DFT results

Q: What does EAM (force field) give for the tetragonal CoNiCu(1 0 0) surface (P4/nmm) (6.2 Å thick layer)?
A: The surface energy is 2.0 J/m².

Q: What does MACE-MPA-0 (machine-learned potential) give for the rhombohedral CoAg3Al3(11-20) surface (R3m) (7.1 Å thick layer)?
A: The surface energy is 0.9 J/m².

Q: What does PBEsol+SOC give for the (100) surface of MoNi8 (I4/mmm) (3.7 Å film)?
A: The surface energy is 2.7 J/m².

Task: estimate the optB88-vdW result for the trigonal WCuAl(11-20) surface (P3112) (8.8 Å thick layer) (remark: doubtful: it includes the strain energy of another functional's geometry).
Answer: surface energy 2.0 J/m²

Q: What does SOGGA give for the (110) surface of Ti3TaRu2 (P4/mmm) (6.5 Å film) (remark: doubtful: it includes the strain energy of another functional's geometry)?
A: The surface energy is 2.7 J/m².

Task: estimate the r²SCAN result for the orthorhombic strontium arsenide(1 0 0) surface (Immm) (13.7 Å thick layer).
Answer: surface energy 0.8 J/m²

Q: What does BEEF-vdW give for the rhombohedral iron(0001) surface (R-3m) (19.3 Å thick layer)?
A: The surface energy is 2.8 J/m².
Measurements on Fe (bcc, Im-3m) find a mean surface energy of 2.1 J/m².

Q: What does PET-OMat-S (machine-learned potential) give for the tetragonal MgLaZnIn2(1 0 0) surface (I-4m2) (4.5 Å thick layer)?
A: The surface energy is 0.8 J/m².

Task: estimate the MACE-MPA-0 (machine-learned potential) result for the (110) surface of YMnAu4 (P4/mmm) (7.5 Å film).
Answer: surface energy 0.7 J/m²

Task: estimate the optB88-vdW result for the (001) surface of Tl2ReCl2Br4 (C2/m) (11.8 Å film) (remark: not the ground state; doubtful: it includes the strain energy of another functional's geometry).
Answer: surface energy 0.2 J/m²

Task: estimate the r²SCAN result for the trigonal CsScMnBr6(11-20) surface (P312) (6.8 Å thick layer).
Answer: surface energy 0.1 J/m²

Q: What does r²SCAN give for the orthorhombic LaZn4(1 0 0) surface (Cmcm) (6.2 Å thick layer)?
A: The surface energy is 1.1 J/m².